{"compound": "amorphous Ga-Zn mixed oxide with a molar Ga-to-Zn ratio of 1:1", "system": "O atom (bonded to 2 Ga and 1 Zn; 3.39 Å from the defect) at an O vacancy (charge +2; the missing O was bonded to 2 Ga and 1 Zn; nearest metals Zn at 2.5 Å, Ga at 2.9 Å, Ga at 2.9 Å, Zn at 2.9 Å and Ga at 3.1 Å)", "method": "r²SCAN", "remark": "not checked against measurements; a learned potential made the glass; includes a lasting rearrangement of the glass; without the cell's charged background, about 0.2 eV higher per unit of positive charge; with the core hole its sign may differ", "initial-state O 1s binding-energy shift (relative to its element's mean in the defect-free film) [eV]": 0.48, "initial-state O 1s binding-energy shift (relative to the same atom without the defect) [eV]": 0.47}
{"compound": "hydroxylated monoclinic HfO2(-111), with 2.3 terminal OH and 2.3 bridging OH per nm²", "system": "band of the rock of CH2 bonded to Al and C (mixed with the Al-C stretch of CH2 bonded to Al and C; the lower in wavenumber of 2 such; one mode per cell) at the reacting site after the step O-H* + AlEt3 → O-AlEt2* + C2H6, 1.3 nm² cell", "method": "GGA-PBEsol", "remark": "not checked against measurements; the product may have lower forms", "infrared intensity (per cell, field normal to the surface) [km/mol]": 1.3}
{"compound": "θ-Al2O3", "space_group": "C2/m", "system": "Ga on Al's site next to Mg on Al's site, charge +1, spin 1, on the Al site with 4 O at a mean 1.77 Å and the Al site with 6 O at a mean 1.93 Å, about C1 symmetry, nucleus: Al with 4 O at 1.73 to 1.83 Å, 1.83 Å from the atom with the most spin", "method": "r2SCAN on HSE06 geometries", "remark": "the isotropic part lacks core polarization", "isotropic ²⁷Al hyperfine coupling a [MHz]": -10.1, "axial ²⁷Al hyperfine coupling b (A∥ = a + 2b) [MHz]": 0.38}
{"compound": "β-Ga2O3", "system": "Nb_Ga, charge +1, spin 1/2, on the Ga site with 6 O at a mean 2.00 Å, about Cs symmetry, nucleus: Ga with 6 O at 1.92 to 2.08 Å, 3.12 Å from the atom with the most spin, mean of 2 alike", "method": "HSE", "quadrupole coupling eQVzz/h of ⁶⁹Ga [MHz]": 8.42, "field-gradient asymmetry η": 0.43, "net spin on the atom (in its Voronoi cell) [electrons]": 0.012, "net s spin on the atom (in its PAW sphere) [electrons]": 0.010, "net p spin on the atom (in its PAW sphere) [electrons]": 0.004, "net d spin on the atom (in its PAW sphere) [electrons]": 0.001}
{"compound": "perovskite BaTiO3 with 4 Na for Ba and 4 Ta for Ti in 8 formula units", "system": "one quasi-random cell, stress-free, space group Cc, pseudocubic axes a ≤ b ≤ c, single domain at 0 K and fixed strain", "method": "GGA-PBEsol", "remark": "the same calculation in r2SCAN+rVV10 missed its lab check; the cell is polar, so this may be a frozen ferroelectric's response", "mean static permittivity": 115, "static permittivity along a": 126, "static permittivity along b": 109, "static permittivity along c": 109}
{"compound": "H elimination from adsorbed SiH3CH3 to adsorbed SiH2CH3 on Si-terminated PtSi(011) (lattice axes b < a < c) carrying 7.6 F/nm²", "system": "in-plane cell area 1.58 nm²", "method": "rev-vdW-DF2", "remark": "this method missed its lab check on clean surfaces' barriers; the surface itself rearranges; the layer rearranges into a lower form than its reference; it may split as it lands; the layer has a lower arrangement that the search missed; the saddle has no imaginary mode on a rigid slab; counts from the reactant's rearranged layer; the top may be too high, as its layer is in a higher form than the reactant's; may include a further rebuilding of the surface", "activation barrier from the adsorbed reactant [eV]": 0.73}
{"compound": "one adsorbed C atom on an Ta(100) substrate", "method": "transition-state theory on PBEsol with r2SCAN+rVV10's prefactor", "remark": "the same calculation in r2SCAN+rVV10 missed its lab check on barriers", "rate per path of hopping in the easiest direction (25 °C) [s⁻¹]": 1.4e-21, "rate per path of hopping in the easiest direction (100 °C) [s⁻¹]": 9.2e-15, "rate per path of hopping in the easiest direction (250 °C) [s⁻¹]": 5.4e-07, "rate per path of hopping in the easiest direction (400 °C) [s⁻¹]": 0.011}
{"compound": "diamond cubic Si", "space_group": "Fd-3m", "system": "As on Si's site next to Se on Si's site, charge 0, spin 1/2, about C3v symmetry, nucleus: Si with 4 Si at 2.36 Å, 3.68 Å from the atom with the most spin, mean of 6 alike", "method": "r2SCAN on HSE06 geometries", "remark": "probably depends on the cell's size", "net spin on the atom (in its Voronoi cell) [electrons]": 0.012}